Calculated properties

BiIn₂GaO₆ (No. 146) by r2SCAN meta-GGA (remark: doubtful) → mean electron effective mass 0.98 electron masses
Ga₅AlAs₆ (No. 21), (001) biaxial strain, ε = -2% by DFT (PBE) → mean electron effective mass 0.03 electron masses
PbGe3S4 (Cm) by DFT (PBE) → mean electron effective mass 0.22 electron masses
Li4BaN2 (I41/amd) by PBE+D3(BJ) → mean electron effective mass 0.30 electron masses
AuAlTi₂O₆ (No. 25), pressurized to 10 GPa by LDA+U (remark: doubtful) → mean electron effective mass 1.50 electron masses
moschelite (HgI), uniaxially strained by -0.75% along [100] by r²SCAN+D3(BJ) → mean electron effective mass 0.21 electron masses
SnS₂ (No. 227), (001) biaxial strain, ε = +2.25% by PBE+D3(BJ) → mean electron effective mass 0.42 electron masses
ordered Sn₀.₅Ge₀.₅O₂ (No. 14) by DFT (PBEsol) → mean electron effective mass 0.15 electron masses
K2GeF6 (P-3m1) by DFT (PBEsol) → mean electron effective mass 0.66 electron masses
ordered Na₀.₅Li₀.₅BiO₃ (No. 146) by DFT (PBEsol) → mean electron effective mass 0.53 electron masses
PbTi2SiO8 (P3m1), at 4 GPa by r2SCAN meta-GGA → mean electron effective mass 0.85 electron masses
LiZnPSe₄ (No. 82), cell parameters taken from LiZnPS₄ by DFT (PBEsol) → mean electron effective mass 0.67 electron masses
Pb2SnTiO6 (Pmm2), -1.6% biaxial strain in the (001) plane by DFT (PBE) → mean electron effective mass 0.81 electron masses
KYSn₂O₆ (No. 38), pressurized to 2.5 GPa by GLLB-SC → mean electron effective mass 0.28 electron masses
TiSi3O8 (Cmmm), -1.6% biaxial strain in the (100) plane by DFT-LDA → mean electron effective mass 1.64 electron masses
ordered In₀.₂₅Ga₀.₂₅Al₀.₅P (No. 160), +1.5% uniaxial deformation along [0001], cell otherwise fixed by DFT (PBEsol) → mean electron effective mass 0.33 electron masses
Ca₆N₂PSb (No. 123) by GLLB-SC → mean electron effective mass 0.30 electron masses
ordered GaSe₀.₂₅S₀.₇₅ (No. 156) by PBE+D3(BJ) (remark: doubtful) → mean electron effective mass 0.18 electron masses
SnSe, 2D slab, +1% equibiaxial in-plane strain by revPBE (remark: doubtful) → mean electron effective mass 0.21 electron masses
SnSi₅Ge₆ (No. 115), sheared by +3.38% between the [110] and [001] axes by GLLB-SC (remark: doubtful) → mean electron effective mass 0.30 electron masses
Mg3Zn3SSe5 (Cm), +2.25% biaxial strain in the (001) plane, other dimensions held by r2SCAN meta-GGA → mean electron effective mass 0.17 electron masses
thortveitite-type In₂Ge₂O₇ (No. 12), pressurized to 5 GPa by DFT (PBE) → mean electron effective mass 0.24 electron masses
ordered Sn₀.₅Ge₂Si₀.₅N₄ (No. 160) by DFT (PBEsol) → mean electron effective mass 0.21 electron masses
In2TeSe (Cm), -2.4% uniaxial strain along [100] by r2SCAN meta-GGA → mean electron effective mass 0.11 electron masses